tin(II) metaphosphate in C2221
functional: DFT (r2SCAN)
per-atom electron population of the occupied Sn(5s) states: 1.8
normalized first moment of the occupied Sn 5s projected density of states about the VBM: -2.93 eV
per-atom electron population of the occupied Sn(5p) states: 1.0
normalized first moment of the occupied Sn 5p projected density of states about the VBM: -3.68 eV
per-atom electron population of the occupied P(3p) states: 1.1
normalized first moment of the occupied P 3p projected density of states about the VBM: -6.52 eV

In2Ni9Sb in P4/mmm
functional: DFT (r2SCAN)
bulk modulus B: 178 GPa

IrAg3Br7 in Cm
functional: r2SCAN+rVV10
m(Ir): 0.12 Bohr magnetons

InMgCuTe3 in Cm
functional: r2SCAN+rVV10
effective mass of electrons: 0.14 m0

Ga3Au4Ca2Ge in P-4m2
functional: DFT (r2SCAN)
ε_2 at 3 eV excluding the intraband (Drude) term: 6.1
ε_2 at 5 eV excluding the intraband (Drude) term: 6.1

Ga3ZnLa2 in Fmmm
functional: DFT (r2SCAN)
formation energy: -0.71 eV/atom

Al3Zr5 in P63/mcm
functional: DFT (r2SCAN)
per-atom electron population of the occupied Zr(4d) states: 3.1
normalized first moment of the occupied Zr 4d projected density of states about E_F: -1.23 eV
per-atom electron population of the occupied Al(3p) states: 2.4
normalized first moment of the occupied Al 3p projected density of states about E_F: -1.72 eV

AuAgMgY in F-43m, 197Au Mössbauer spectrum
functional: DFT (r2SCAN)
ΔE_Q(Au): 0.00 mm/s